Calculated properties

With HSE06 hybrid DFT, we obtain for ordered PbS0.5Te0.5 in #65 an E_form of -0.5 eV per atom.